formula	space group	case	theory	remark	result
reaction Al(N(CH3)2)3Cl* → Al(N(CH3)2)3* + Cl* on Al/Cu-terminated θ-CuAl2(101)	-	-	harmonic transition-state theory on r²SCAN+rVV10//rev-vdW-DF2	the same calculation in rev-vdW-DF2 missed its lab check on barriers	lg(k_rev/s⁻¹) at 300 °C, site-normalised, unit coverages 3.6
a-InZnO (In:Zn = 2:1)	-	O atom (bonded to 3 In and 1 Zn; 3.36 Å from the defect) at an O vacancy with one H 3.8 Å away (charge -1; as H on metal; the missing O was bonded to 3 In and 1 Zn; the metals nearest to the vacant site are Zn at 1.8 Å, In at 1.8 Å, In at 2.2 Å, Zn at 2.9 Å and In at 3.2 Å)	LAK on r²SCAN geometries	such values missed their lab check; a learned potential made the glass; it may ionize in a larger cell; metals trap two of the electrons, and in HSE06 such forms are almost never as stable as charge +1	¹⁷O C_Q 3.47 MHz
P adatom on W(110)	-	-	transition-state theory on PBEsol with r²SCAN+rVV10's prefactor	the same calculation in r2SCAN+rVV10 missed its lab check on barriers	hopping rate per path in the easiest direction at 25 °C 0.0038 s⁻¹; hopping rate per path in the easiest direction at 100 °C 4.0 s⁻¹; hopping rate per path in the easiest direction at 250 °C 11000 s⁻¹; hopping rate per path in the easiest direction at 400 °C 910000 s⁻¹
wurtzite aluminium nitride	P63mc, No. 186	Si–Si complex (Si_Al–Si_Al), charge state 0	DFT-r2SCAN	such values missed their lab check	defect-induced change in the 1s binding energy of one nitrogen atom 1.4 Å from the center of the defect (initial-state model, relative to the perfect crystal) -0.40 eV; defect-induced change in the 1s binding energy of one nitrogen atom 2.0 Å from the center of the defect (initial-state model, relative to the perfect crystal) 0.65 eV; initial-state N 1s core-level binding-energy shift relative to the perfect crystal, averaged over 2 atoms 2.1 Å from the defect center 0.18 eV; defect-induced change in the 1s binding energy of one nitrogen atom 3.0 Å from the center of the defect (initial-state model, relative to the perfect crystal) 0.55 eV; initial-state N 1s core-level binding-energy shift relative to the perfect crystal, averaged over 2 atoms 3.2 Å from the defect center 0.68 eV; defect-induced change in the 1s binding energy of one nitrogen atom 4.3 Å from the center of the defect (initial-state model, relative to the perfect crystal) -0.58 eV
elementary step *EtCp → *cyclo[C(CHCH3)CHCHCHCH] + *H over Rh(100)	-	-	rev-vdW-DF2	this method missed its lab check	forward activation barrier from the adsorbed reactant 0.23 eV
β-gallium sesquioxide	C2/m, No. 12	Fe–Zr complex (Fe_Ga–Zr_Ga), lowest-energy structure taken separately for each charge	DFT-r2SCAN	not checked against measurements	relaxation volume ΔV_rel of the 0 charge state 12.5 Å³
cubic BN (boron nitride)	F-43m, No. 216	Ti replacing B (Ti_B), charge -1, spin 1, about Td symmetry, nucleus: N with 4 B at 1.56 to 1.59 Å, 3.0 Å from the atom with the most spin, mean of 12 alike	r²SCAN on HSE06 geometries	the sign means little, as η is near 1	¹⁴N nuclear quadrupole coupling constant 0.24 MHz
Al(CH3)3* → Al(CH3)2* + CH3* on CH3-precovered (7.5 nm⁻²) Al/Ni-terminated NiAl(110)	-	lateral cell area: 0.94 nm²	harmonic transition-state theory on optB88-vdW//rev-vdW-DF2	the same calculation in rev-vdW-DF2 missed its lab check on clean surfaces' barriers; the layer rearranges into a higher form than its reference, and a lower one may exist; an adsorbed state may be short-lived; the layer rearranges into a lower form than its reference; the layer has a lower arrangement that the search missed; the barrier may be too high, as the path starts above the reactants' lowest state; the saddle has no imaginary mode on a rigid slab	lg(k_rev/s⁻¹) at 300 °C, site-normalised, unit coverages 3.7
bare tetragonal SrTiO3(001), TiO2-ended	-	ordered monolayer of the alcohol C4H10O (R-OH → RO* + H*, R = butyl, H* on a surface anion), grafting density 3.3 molecules/nm², 1 per simulation cell	rev-vdW-DF2	this kind of calculation missed its lab check; such tilts were far too large	tilt angle of the tails relative to the surface normal 82 °
a-InGaO (In:Ga = 1:2)	-	Ga atom (neighbours O at 1.87, 1.90, 1.98, 2.00 and 2.09 Å; nearest metal In at 3.08 Å; 2.7 Å from the defect) at interstitial H (charge +1; as a hydroxyl; nearest metals Ga at 2.3 Å, In at 2.4 Å, In at 2.6 Å, Ga at 2.7 Å and In at 2.9 Å)	HSE06 on r²SCAN geometries	such values missed their lab check; a learned potential made the glass	⁷¹Ga quadrupole coupling constant (C_Q) 12.7 MHz; quadrupolar asymmetry 0.49
monoclinic hafnium(IV) oxide	P21/c, No. 14	Sc–W complex (Sc_Hf–W_Hf), charge 0, spin 1/2, about C1 symmetry, nucleus: Hf with 7 O at 2.04 to 2.29 Å, 3.39 Å from the atom with the most spin	DFT-HSE06	hardly checked against measurements for such a metal; the isotropic part lacks core polarization	¹⁷⁷Hf Fermi contact hyperfine interaction 6.43 MHz; ¹⁷⁷Hf anisotropic hyperfine parameter b (A∥ = a + 2b) 0.73 MHz
Be/Si co-doped zinc-blende AlN (16.7% Be and 16.7% Si, as fractions of cation sites)	-	fully relaxed, single Al32Be8Si8N48 SQS	DFT (LDA)	not checked against measurements	a-axis lattice parameter 4.246 angstrom